crystal & theory & remark & result \\
\hline
RuHCl(CO)3(a) → RuCl(CO)3(a) + H(a) on the Al-terminated (100) face of RuAl & rev-vdW-DF2 & the barrier may be too low, as DFT didn't follow the whole path & Ru-H bond length in the transition state (breaking bond) 2.64 Å; imaginary frequency of the transition state (magnitude, rigid slab) 33 cm⁻¹; transition-state net Bader charge of the adsorbate -2.63 e; ΔZPE‡ (forward) -0.06 eV \\
RuH(PF2)2(PF3)(ads) → Ru(PF2)2(PF3)(ads) + H(ads) on the Ru(0001) surface & rev-vdW-DF2 & - & Ru-H bond length in the transition state (breaking bond) 3.16 Å; imaginary frequency of the transition state (magnitude, rigid slab) 399 cm⁻¹; transition-state net Bader charge of the adsorbate -0.49 e; ΔZPE‡ (forward) -0.01 eV \\
reaction RuH* + H* → Ru* + H2* on Ru/Si-terminated CsCl-type RuSi(110) & rev-vdW-DF2 & a lower path, on which other bonds change too, may exist & Ru-H bond length in the transition state (breaking bond) 2.77 Å; forming H–H bond length in the transition state 0.89 Å; imaginary frequency of the transition state (magnitude, rigid slab) 66 cm⁻¹; transition-state net Bader charge of the adsorbate -0.45 e; ΔZPE‡ (forward) 0.03 eV \\